First-principles data

Formula	Symmetry	Theory	E_form [eV/atom]
Co3NiTe4O4	I4mm	DFT-PBEsol	-0.39